Simulation summary

Formula, Space group, System, Method, Remark, Result
indium vacancy (V_In) close to the interface of arsenic-terminated In0.5Ga0.5As(001) with Al2O3, -, "5.4 Å into the In0.5Ga0.5As from interface 2, the lower As-terminated (001) face of In0.5Ga0.5As against Al2O3, at a site bonded to 4 As, Fermi level at the VBM of In0.5Ga0.5As, against tetragonal In", HISS, one site in one model; the defect moves or rebonds away from this site; a hybrid's energy for a metal is a doubtful reference; not checked against measurements, "formation energy, charge state +3 2.54 eV; formation energy, charge state +2 2.74 eV; formation energy, charge state +1 2.85 eV"
In-doped rutile TiO2 with 1 In replacing Ti and 1 interstitial Li per 16 formula units, -, "lowest-energy configuration in the search, zero-stress geometry, symmetry P1, a ≤ b along the parent rutile axes", PBEsol, not checked against measurements; the rutile cell can't hold a distortion that may lower it; undoped rutile TiO2 comes out much too soft; includes local shifts around the defects, site-averaged Ti polar displacement δa 0.014 Å; avg. Ti polar shift ∥ b 0.031 Å; mean polar off-centring of titanium along the c axis 0.022 Å; polarization estimated from nominal ionic charges 6.9 μC/cm2
monoclinic gallia, -, "vacancy–N defect pair (V_O–N_O), 4-fold Ga-coordinated O site (mean distance 2.01 Å) and 3-fold Ga-coordinated O site (mean distance 1.87 Å), total magnetic moment 1 μB for q = 0 and 0 μB for q = -1, metastable configuration for q = 0", HISS, one charge is never the lowest (negative U); the host also self-traps holes; such values missed their lab check, "vertical transition energy for radiative hole capture, initial charge state -1 1.59 eV; vertical photoionisation energy for hole release from charge state 0 4.55 eV"
hexagonal boron nitride, -, "Mg–B defect pair (Mg_B–B_N), -1 charge state, lattice parameters fixed at experimental values", r²SCAN, "such values missed their lab check, which had only other elements", "B 1s BE(defective) − BE(pristine), initial state only, single atom, higher-valued of 2 kinds of site at 3.1 Å from the defect centre -1.31 eV; ΔEB(B 1s) w.r.t. perfect bulk (initial-state approx., 1 atom, 3.5 Å from defect center) 0.13 eV"
reaction RuCl4* + AlH2* → AlH2Cl* + RuCl3* on the Al/Ru-terminated RuAl(110) surface, -, -, RPBE//rev-vdW-DF2, this method puts whole depositions too far uphill, "surface reaction energy ΔE, each adsorbate in its own cell -0.63 eV"
a-InGaZnO (In:Ga:Zn = 2:1:1), -, "O atom (neighbours Ga at 1.98 Å (which has 5 O), In at 2.11 Å (5 O), In at 2.20 Å (6 O), In at 2.32 Å (6 O)), melt-quench model no. 8, without defects", r²SCAN, not checked against measurements; a learned potential made the glass, "O 1s binding energy shift without final-state effects, relative to the O average in the defect-free film 0.13 eV"
hexagonal zirconium diboride, "P6/mmm, hexagonal", "vacancy-mediated Rh diffusion, substituting for Zr, as a complex with a vacant Zr site", PBEsol on r²SCAN geometries, the same calculation in r2SCAN missed its lab check; may not be converged with the cell's size, activation energy of diffusion at a fixed vacancy concentration 4.38 eV
a-InGaZnO (In:Ga:Zn = 1:4:1), -, "O atom (bonded to 2 Ga and 1 Zn; 3.97 Å from the defect) at interstitial H (charge -1; as a hydroxyl; nearest metals Zn at 2.7 Å, In at 2.7 Å, In at 3.1 Å, Zn at 3.2 Å and Ga at 3.3 Å)", r²SCAN, "not checked against measurements; a learned potential made the glass; metals trap two of the electrons, and in HSE06 such forms are almost never as stable as charge +1; without the cell's charged background, about 0.2 eV higher per unit of positive charge; with the core hole its sign may differ", "O 1s binding energy shift without final-state effects, relative to the O average in the defect-free film 0.46 eV; ΔEB(O 1s, initial state) with respect to the same site in the defect-free cell 0.00 eV"
P6₃mc phase of InN with 2.78% of its indium atoms replaced by carbon (8.9×10²⁰ cm⁻³), -, "supercell with periodic neutral dopants, lattice constants from r2SCAN for the undoped host, m site, no spin-orbit", r²SCAN, not checked against measurements, ratio of free-electron concentration to dopant concentration 1
"O(2×1)/W(110) (θ = 0.50 ML, threefold hollow)", -, "reaction SiH3(NiPr2) → SiH3* + NiPr2* (dissociative adsorption), 1.13 nm² slab cell", RPBE//r²SCAN+rVV10, r2SCAN+rVV10 missed its lab check on barriers; a barrierless path may exist, "activation energy from the adsorbed state 2.53 eV; ΔE‡ measured from the infinitely separated reactants 2.75 eV; reverse barrier 0.76 eV; overall reaction barrier, maximum energy rise from any state to a subsequent state 2.75 eV"
Nb4/Pt(111), -, before reaction with the surface, PBEsol, the same calculation in r2SCAN+rVV10 missed its lab check, energy change on going from the flat-lying to the heaped or upright form 1.27 eV
oxidative reaction of H2SO5 with the Ge–H bond of GeH2(SiH3)–H (a molecular model of SiGe) in aqueous medium, -, "3 more explicit waters, c(etchant) = 1 mol/L, etchant preassembled, oxidation in one step", ωB97M-V/C-PCM//B3LYP-D4, "this method missed its lab check; the change with temperature is unreliable; B3LYP-D4 and ωB97M-V disagree, so the saddle may be misplaced; probably too high, as this functional overestimates saddles with a long O-O bond; ωB97M-V's barriers for Ge and SiGe are far above those from measured etch rates", base-10 logarithm of the per-bond Eyring rate in s⁻¹ at 80 °C and a pre-associated etchant concentration of 1 mol L⁻¹ -10.4; base-10 logarithm of the per-bond Eyring rate in s⁻¹ at 130 °C and a pre-associated etchant concentration of 1 mol L⁻¹ -8.5